DFT results

Within PBEsol, Co1 Cu1 Ge2 La1 N2 Sr1 (Pmm2) is found to have a net magnetic moment of 0.00 μB per atom.
Within HSE06, Rb1 Rh1 Se5 Zn3 (R3m) is found to have a net magnetic moment of 0.00 μB per atom.
Within r2SCAN, CaTi2Nb4N10 (Cm) is found to have a net magnetic moment of 0.00 μB per atom.
Within r2SCAN, RaHfSe3 (Pnma) is found to have a net magnetic moment of 0.00 μB per atom.
Within r2SCAN, Ca1 N8 Ti7 (Fm3̄m) is found to have a net magnetic moment of 0.00 μB per atom.
Within r2SCAN, Al1 Be2 C1 N1 (P6₃cm) is found to have a net magnetic moment of 0.00 μB per atom.
Al1 N8 Ti7 (Fm3̄m) was studied in r2SCAN, where its net magnetic moment equals 0.00 μB per atom.
Within r²SCAN+U, Fe1 Mn1 Na1 O4 (P1̄) (remark: the magnetic order is undecided) is found to have a net magnetic moment of 0.00 μB per atom.
CaAg2V4O12 (P4/nbm) was studied in r²SCANh, where its net magnetic moment equals 0.00 μB per atom.
Within r²SCAN+rVV10, Li3AlVS4 (P21/m) is found to have a net magnetic moment of 0.00 μB per atom.
Within vdW-DF-cx, ordered GaTe₀.₂₅Se₀.₇₅ (P3m1) is found to have a net magnetic moment of 0.00 μB per atom.
SrCa5Ge2Se4S4 (Cm) was studied in r²SCAN+rVV10, where its net magnetic moment equals 0.00 μB per atom.
Fe3 Ga3 Mn2 (Pmmm) was studied in r2SCAN, where its net magnetic moment equals 1.69 μB per atom.
F1 H3 N1 O2 V1 (Pc) was studied in r²SCAN+D4, where its net magnetic moment equals 0.00 μB per atom.
K1 S1 Se3 Zr2 (Cmcm) was studied in r²SCAN+rVV10, where its net magnetic moment equals 0.07 μB per atom.
ordered Ga₀.₅Al₀.₅F₃ (Fm3̄m) was studied in r2SCAN, where its net magnetic moment equals 0.00 μB per atom.
Within r2SCAN, Ca3 Li4 N6 Si2 (P1̄) is found to have a net magnetic moment of 0.00 μB per atom.
C2 Ca1 O6 Sr1 (R3̄) was studied in r2SCAN, where its net magnetic moment equals 0.00 μB per atom.
WBSe2S (R3m) was studied in HSE06+D3, where its net magnetic moment equals 0.00 μB per atom.
ordered Hg₀.₇₅Cd₀.₂₅S (I4̄2m) was studied in r²SCAN+rVV10, where its net magnetic moment equals 0.00 μB per atom.
Within r2SCAN, Be1 N1 Na1 (P2₁3) is found to have a net magnetic moment of 0.00 μB per atom.
Si4 Tc1 V1 (P6₄22) was studied in r2SCAN, where its net magnetic moment equals 0.00 μB per atom.
Ac2 As2 Cd1 P2 (P2₁) was studied in r2SCAN, where its net magnetic moment equals 0.00 μB per atom.
Within r²SCAN+rVV10, Na3 Ta1 Te4 (Pmn2₁) is found to have a net magnetic moment of 0.00 μB per atom.